BAlIn2N3P (Amm2, orthorhombic) by r2SCAN+rVV10 => volume per atom 13.3 A^3/atom